CH₃C* dissociation into CH₃* and C* on Rh(111) by rev-vdW-DF2 (remark: not checked against measurements) -> reaction energy E_rxn, non-interacting separate adsorbates 0.89 eV
CH₃C* → CH₂C* + H* on Ru/Si-terminated RuSi(110) with the CsCl structure by RPBE//rev-vdW-DF2 (remark: not checked against measurements) -> reaction energy E_rxn, non-interacting separate adsorbates 0.19 eV
the reaction Ru(Me-amd)* + O* → Ru(CH3NC(CH3)NCH2)* + OH* on Ru(10-15), Me-amd: N,N'-dimethylacetamidinate by r²SCAN+rVV10//rev-vdW-DF2 (remark: this method puts whole depositions too far uphill) -> reaction energy E_rxn, non-interacting separate adsorbates 0.12 eV
rebonded SB steps on clean Si(001)-(2×1), reaction AsH3(g) → AsH2* + H* (dissociative adsorption) at two neighbouring rebonded atoms at a step's foot (bare Si and bare Si), in-plane supercell area 4.73 nm² by RPBE//r²SCAN+rVV10 (remark: not checked against measurements; a structure isn't fully relaxed; its electronic state is in doubt; the steps were kept buckled, though a level form with spins is lower in some methods) -> E(product) − E(separated reactants) -1.99 eV
the reaction AlHF* → AlF* + H* on Ir(111) by rev-vdW-DF2 (remark: this method puts whole depositions too far uphill; a bond is so stretched that an adsorbate may be little more than its pieces) -> reaction energy E_rxn, non-interacting separate adsorbates 0.08 eV
amorphous Al2O3 with 7.2 OH per nm², reaction Mo(C6H6)2 → Mo(C6H6)* + C6H6 at a full inhibitor layer of acetic acid (bound by AcOH + OH* → C2H3O2* + H2O; 5.4 per nm²), less one molecule per cell,, 1.11 nm² cell by HSE06-D3(BJ)//r²SCAN+rVV10 (remark: not checked against measurements; a structure isn't fully relaxed; one patch of a glass that a learned potential made; the reference layer relaxed to a lower form; the separated products may be too high; the slab has a lower form) -> ΔE, separated reactants → separated products 2.26 eV
AlN(0001) fully covered by NH₂ and NH₃ in a 3:1 ratio, one per top Al site, reaction N-H* + Ru(tmm)(CO)3 → N-Ru(CO)3(tmm·H)* (with one of the surface's NH2 pulled off it and onto the Ru in the product's settled form, so that the unit has no bond to the surface; Ru(tmm)(CO)3 = tricarbonyl(trimethylenemethane)ruthenium), in-plane cell area 1.00 nm² by r²SCAN+rVV10 (remark: not checked against measurements; a product has no bond to the surface, and might desorb; other bonds change too; the polar slab has an unscreened field) -> adsorbed-product state energy with respect to the isolated reactants (with annealing of the surface) 1.47 eV
splitting of surface-bound Al(C₂H₅)₂(acac) into Al(C₂H₅)₂ and acac adsorbates on the IrAl(110) surface terminated by aluminum and iridium, acac: acetylacetonate by RPBE//rev-vdW-DF2 (remark: this method puts whole depositions too far uphill; a bond is so stretched that an adsorbate may be little more than its pieces) -> reaction energy E_rxn, non-interacting separate adsorbates 0.03 eV
the reaction CHCC* → CCC* + H* on Ni(111) by optB88-vdW//rev-vdW-DF2 (remark: not checked against measurements) -> reaction energy E_rxn, non-interacting separate adsorbates 0.42 eV
Cl abstraction from CuCl* by Al(N(CH₃)₂)3* to produce Cu* and Al(N(CH₃)₂)3Cl* on the Al-terminated θ-CuAl₂(001) slab by r²SCAN+rVV10//rev-vdW-DF2 (remark: this method puts whole depositions too far uphill; the surface itself rearranges) -> reaction energy E_rxn, non-interacting separate adsorbates -0.47 eV
PtCl₂(CO)₂* → PtCl₂(CO)* + CO* over the Si-terminated (011) facet of PtSi (b < a < c) by RPBE//rev-vdW-DF2 (remark: this method puts whole depositions too far uphill; a pose with a barely broken bond is lower) -> reaction energy E_rxn, non-interacting separate adsorbates -1.12 eV
the reaction Co(CH3NC(CH3)NCH2)* → Co* + CH3NC(CH3)NCH2* on Co/Si-terminated CoSi(100) by rev-vdW-DF2 (remark: this method puts whole depositions too far uphill) -> reaction energy E_rxn, non-interacting separate adsorbates 0.20 eV
CH₂CNHCH(ads) → CH₂CNHC(ads) + H(ads) on the Co(0001) surface by optB88-vdW//rev-vdW-DF2 (remark: not checked against measurements) -> reaction energy E_rxn, non-interacting separate adsorbates 0.02 eV
the reaction SiH4* → SiH3* + H* on Mo(111) by RPBE//rev-vdW-DF2 (remark: not checked against measurements) -> reaction energy E_rxn, non-interacting separate adsorbates -1.68 eV
CCC(ads) → C2(ads) + C(ads) on mixed-terminated (Al/Sc) Al₃Sc(111) by rev-vdW-DF2 (remark: not checked against measurements; an adsorbed atom has sunk below the surface; the surface itself rearranges) -> reaction energy E_rxn, non-interacting separate adsorbates -0.49 eV
a-In₂O₃, reaction In-O + H2O → In-OH + H-O of one molecule with one In-O bond, one representative bond of length 2.23 Å between the attacked In (bound to 6 O) and the departing O (bound to 4 In, at 101°, 103° and 114° to the bond) by rev-vdW-DF2 on r²SCAN+rVV10 geometries (remark: the same calculation in r2SCAN+rVV10 missed its lab check on reaction energies; a learned potential made the glass; other bonds change too; the search is unsure in glasses with a metal; includes a lasting rearrangement of the glass) -> energy of the product minus that of the free molecule plus the empty glass 0.63 eV
otherwise adsorbate-free Si(001)-(2×1) capped by one monolayer of Ge, reaction GeH2* → GeH* + H* (decomposition of an adsorbed fragment; the group's H moves to a surface Ge atom that is two bonds from its site) bridging the two atoms of one dimer (Ge and Ge), in-plane supercell area 2.36 nm² by rev-vdW-DF2//r²SCAN+rVV10 (remark: not checked against measurements; a state with two lone dangling bonds may have a lower, spin-polarized form) -> energy change of the reaction -0.05 eV
clean (111) facet of Cu, reaction benzotriazole → C6H4N3* + H* (by N-H scission), in-plane cell area 0.88 nm² by r²SCAN+rVV10 (remark: not checked against measurements) -> ΔE, separated reactants → adsorbed products -1.35 eV
F-terminated m-ZrO₂(1̄11) (18.0 F nm⁻²), ligand transfer F* + BCl3 → Cl* + BFCl2, which hands Cl to a top Zr atom (originally bonded to 5 F and 3 O; already with 2 Cl in place of as many F), 1.33 nm² slab cell by ωB97M-V//r²SCAN+rVV10 (remark: not checked against measurements; a surface atom is also pulled from its site; the starting surface has a lower form; the surface is metastable, as it has a lower form) -> E_rxn, isolated reactants to isolated products 0.21 eV, reaction energy from the separated reactants to the adsorbed products, before desorption -0.28 eV, energy change on desorption of the gaseous product 0.48 eV
CHCO(ads) → CHC(ads) + O(ads) on the W(110) surface by rev-vdW-DF2 (remark: not checked against measurements) -> reaction energy E_rxn, non-interacting separate adsorbates -2.06 eV
TiN(100) (clean surface), reaction Ru(PhEt)(Et-chd) → Ru(PhEt)* + Et-chd* (Ru(PhEt)(Et-chd) = (1-ethyl-1,4-cyclohexadiene)(ethylbenzene)ruthenium) at a full inhibitor layer of aniline (bound by aniline → C6H6N* + ½ H2; 4.5 per nm²), less one molecule per cell,, in-plane cell area 1.78 nm² by r²SCAN+rVV10 (remark: not checked against measurements; its electronic state is in doubt) -> ΔE, separated reactants → adsorbed products -0.92 eV
AlI₃* → AlI₂* + I* on the Al-terminated Al₃Ti(110) surface by optB88-vdW//rev-vdW-DF2 (remark: this method puts whole depositions too far uphill) -> reaction energy E_rxn, non-interacting separate adsorbates -0.04 eV
scission of SiClF₃* into SiClF₂* and F* on the (011) face of IrSi terminated by Si (axes b < a < c) by optB88-vdW//rev-vdW-DF2 (remark: not checked against measurements) -> reaction energy E_rxn, non-interacting separate adsorbates -1.32 eV
the reaction Al(C2H5)F* → AlF* + C2H5* on Al-terminated γ-TiAl(110) by optB88-vdW//rev-vdW-DF2 (remark: this method puts whole depositions too far uphill) -> reaction energy E_rxn, non-interacting separate adsorbates 0.55 eV